We ran r2SCAN+rVV10 on a sheet of rhombohedral CrCl3 in R-3 (1 layer) and found that its mean distance to the nearest neighbour is 2.346 Å, its height between the outermost atoms is 2.671 Å and its lattice constant a is 5.967 Å.

When a (11-20)-oriented AlBNSb surface in #160 (5.1 Å thick) is calculated with PBEsol, the mean distance to the nearest neighbour is 1.764 Å, the distance between the film's outermost nuclei is 4.243 Å and the shortest distance between two atoms is 1.401 Å.

When a (0001)-oriented alpha-quartz silicon(IV) oxide surface in #152 (5.5 Å thick) is calculated with PBEsol, the mean distance to the nearest neighbour is 1.576 Å, the distance between the film's outermost nuclei is 4.482 Å and the shortest distance between two atoms is 1.521 Å.

We ran PBE on a (010) surface slab of InAl2P3 (~12 Å slab cut parallel to {110} of the cubic parent structure, with Sb occupying the outermost P sites) and found that its mean distance to the nearest neighbour is 2.429 Å, its height between the outermost atoms is 11.43 Å and its distance from a replaced site to the nearest atom of the rest of the film is 2.595 Å.

We ran PBE+D3(BJ) on a sheet of Pt3SSe5 in R3 (2 layers) and found that its mean distance to the nearest neighbour is 2.470 Å, its height between the outermost atoms is 7.619 Å and its mean spacing of the layers is 4.967 Å.

We ran PBEsol on a (11-20)-oriented Li4Ag2PbBi surface in #160 (4.7 Å thick) and found that its mean distance to the nearest neighbour is 2.717 Å, its distance between the film's outermost nuclei is 2.907 Å and its shortest distance between two atoms is 2.675 Å.

When a (100)-oriented KMnP surface in #129 (9.5 Å thick) is calculated with PBE (remark: not the ground state), the mean distance to the nearest neighbour is 2.589 Å, the distance between the film's outermost nuclei is 8.218 Å and the shortest distance between two atoms is 2.207 Å.

We ran PBEsol on a (001) surface slab of NbC (columbium carbide) (roughly 9 Å in thickness, outermost Nb sites occupied by Cr) and found that its mean distance to the nearest neighbour is 2.041 Å, its height between the outermost atoms is 6.492 Å and its distance from a replaced site to the nearest atom of the rest of the film is 1.923 Å.

We ran PBEsol on a (110)-oriented β-strontium disilicide surface in #141 (6.2 Å thick) and found that its mean distance to the nearest neighbour is 2.594 Å, its distance between the film's outermost nuclei is 4.735 Å and its shortest distance between two atoms is 2.303 Å.

When a (110)-oriented TiNbRu2 surface in #123 (6.6 Å thick) is calculated with PBE, the mean distance to the nearest neighbour is 2.653 Å, the distance between the film's outermost nuclei is 4.562 Å and the shortest distance between two atoms is 2.598 Å.

We ran PBEsol on a (001)-oriented CoPd surface in #12 (13.1 Å thick) and found that its mean distance to the nearest neighbour is 2.496 Å, its distance between the film's outermost nuclei is 11.69 Å and its shortest distance between two atoms is 2.431 Å.

We ran r2SCAN on the (101) face of cooperite (platinous sulfide) (9.0 Å thick) and found that its mean distance to the nearest neighbour is 2.272 Å, its distance between the film's outermost nuclei is 7.468 Å and its shortest distance between two atoms is 2.223 Å.

When the (101) surface of TiSb2 in I4/mcm (10.8 Å film) is calculated with r2SCAN, the mean distance to the nearest neighbour is 2.812 Å, the distance between the film's outermost nuclei is 9.596 Å and the shortest distance between two atoms is 2.745 Å.

We ran PBE on the (001) surface of rutile HfO2 in P42/mnm (4.8 Å film) and found that its mean distance to the nearest neighbour is 1.999 Å, its distance between the film's outermost nuclei is 3.088 Å and its shortest distance between two atoms is 1.980 Å.

When a two-dimensional crystal of ScSbSe2Te in #160 (N = 2 layers) is calculated with PBE+D3(BJ), the mean distance to the nearest neighbour is 2.764 Å, the height between the outermost atoms is 16.40 Å and the mean spacing of the layers is 9.614 Å.

We ran PBEsol on a (110) surface slab of CoHf (roughly 9 Å in thickness, outermost Hf sites occupied by Al) and found that its mean distance to the nearest neighbour is 2.516 Å, its height between the outermost atoms is 6.147 Å and its distance from a replaced site to the nearest atom of the rest of the film is 2.568 Å.

We ran LDA on a (11-20)-oriented ScCoTeSe surface in #156 (5.5 Å thick) and found that its mean distance to the nearest neighbour is 2.407 Å, its distance between the film's outermost nuclei is 3.966 Å and its shortest distance between two atoms is 2.234 Å.

When a (10-10)-oriented h-magnesium monoxide surface (18.3 Å thick) is calculated with PBE, the mean distance to the nearest neighbour is 2.016 Å, the distance between the film's outermost nuclei is 16.20 Å and the shortest distance between two atoms is 1.977 Å.

We ran PBE+D3(BJ) on a two-dimensional crystal of Bi5SbSeTe8 in #8 (N = 2 layers) and found that its mean distance to the nearest neighbour is 3.054 Å, its height between the outermost atoms is 17.62 Å and its mean spacing of the layers is 10.09 Å.

We ran PBE on a (0001) surface slab of Ag (metallic silver) (roughly 7 Å in thickness, outermost Ag sites occupied by Au) and found that its mean distance to the nearest neighbour is 2.913 Å, its height between the outermost atoms is 4.842 Å and its distance from a replaced site to the nearest atom of the rest of the film is 2.948 Å.

We ran PBEsol on the (110) surface of Mn2CoNi in P4/mmm (4.0 Å film) and found that its mean distance to the nearest neighbour is 2.377 Å, its distance between the film's outermost nuclei is 2.104 Å and its shortest distance between two atoms is 2.370 Å.

When a (100) surface slab of Mn2As (dimanganese arsenide) (roughly 7 Å in thickness, outermost Mn sites occupied by Fe) is calculated with PBEsol, the mean distance to the nearest neighbour is 2.409 Å, the height between the outermost atoms is 5.656 Å and the distance from a replaced site to the nearest atom of the rest of the film is 2.374 Å.

We ran PBE+D3(BJ) on a sheet of β-GaS in P63/mmc (2 layers) and found that its mean distance to the nearest neighbour is 2.342 Å, its height between the outermost atoms is 12.37 Å and its mean spacing of the layers is 7.731 Å.

We ran PBEsol on a (11-20)-oriented wurtzite aluminium arsenide surface (12.0 Å thick) and found that its mean distance to the nearest neighbour is 2.437 Å, its distance between the film's outermost nuclei is 10.45 Å and its shortest distance between two atoms is 2.406 Å.

We ran PBE on a (110)-oriented MoFePtNi surface in #99 (7.6 Å thick) and found that its mean distance to the nearest neighbour is 2.505 Å, its distance between the film's outermost nuclei is 5.775 Å and its shortest distance between two atoms is 2.382 Å.

We ran PBEsol on the (10-10) surface of SnGe in P63/mmc (6.7 Å film) and found that its mean distance to the nearest neighbour is 2.849 Å, its distance between the film's outermost nuclei is 5.695 Å and its shortest distance between two atoms is 2.844 Å.

When a (100)-oriented ordered W0.5Mo0.5Si2 surface in #12 (7.9 Å thick) is calculated with PBE, the mean distance to the nearest neighbour is 2.551 Å, the distance between the film's outermost nuclei is 6.355 Å and the shortest distance between two atoms is 2.541 Å.

We ran PBEsol on the (10-10) surface of ScInF6 in R-3 (8.1 Å film) and found that its mean distance to the nearest neighbour is 1.950 Å and its shortest distance between two atoms is 1.807 Å.

We ran PBEsol on a (010)-oriented Cu3Al surface in #11 (8.1 Å thick) and found that its mean distance to the nearest neighbour is 2.448 Å, its distance between the film's outermost nuclei is 6.995 Å and its shortest distance between two atoms is 2.411 Å.

We ran PBEsol on a (001) film of FeMoSi2 (about 9 Å thick (on the ordered crystal's own axes), with Cr for the outermost Mo) and found that its mean distance to the nearest neighbour is 2.349 Å, its height between the outermost atoms is 7.713 Å and its distance from a replaced site to the nearest atom of the rest of the film is 2.412 Å.

When a (100)-oriented rutile germanium(IV) oxide surface (6.6 Å thick) is calculated with PBEsol, the mean distance to the nearest neighbour is 1.848 Å, the distance between the film's outermost nuclei is 6.357 Å and the shortest distance between two atoms is 1.823 Å.

When a (11-20)-oriented ferroelectric lithium metatantalate surface (10.3 Å thick) is calculated with PBEsol, the mean distance to the nearest neighbour is 1.897 Å, the distance between the film's outermost nuclei is 9.695 Å and the shortest distance between two atoms is 1.795 Å.